Calculated properties

GeSiC$_{2}$ (space group R3m, rhombohedral) (biaxially strained by +0.5% in the (11-20) plane) was studied in GFN1-xTB (tight binding), where its E$_{strain}$ equals 0.757 meV atom⁻¹ and its mean biaxial stress (tension positive) equals 2.052 GPa.
Within PET-MAD-S 1.6 (machine-learned potential), Nb$_{3}$TaAs$_{2}$P$_{2}$ (space group Pmm2, orthorhombic) (biaxially strained by -2.4% in the (001) plane) is found to have an E$_{strain}$ of 19.08 meV atom⁻¹ and a mean biaxial stress (tension positive) of -7.865 GPa.
Within GGA-PBE, SnC$_{3}$ (space group P-4m2, tetragonal) (+1.6% strain applied along the [001] axis) is found to have an E$_{strain}$ of 3.343 meV atom⁻¹ and a σ$_{uniaxial}$ (tensile > 0) of 6.700 GPa.
Within GGA-PBEsol, Cu2In2S3Se (space group C2) (-1% biaxial strain in the (001) plane) is found to have an E$_{strain}$ of 1.368 meV atom⁻¹ and a mean biaxial stress (tension positive) of -0.952 GPa.